DFT results

With optB88-vdW//rev-vdW-DF2, we obtain for the reaction Ru(PhEt)(chd)* → Ru(cyclo[C(CH2CH2)CHCHCHCHCH])(chd)* + H* on Ru(10-15) (PhEt: ethylbenzene, chd: 1,3-cyclohexadiene) (remark: the same calculation in rev-vdW-DF2 missed its lab check; a bond is so stretched that an adsorbate may be little more than its pieces) an Ea from the adsorbed reactant of 0.60 eV.